First-principles data

[HSE06] potassium tantalum fluoride (KTaF6) (P4_2/mcm): computed band gap = 8.63 eV
[HSE06 with independent particles] β-Ge3N4, wavelength: 589: absorption coefficient α at λ = 589 nm from the HSE06 band structure = 0 per μm, electronic contribution to the relative permittivity from HSE06 bands at the independent-particle level = 4.21, constringence from HSE06 hybrid-functional bands = 36.0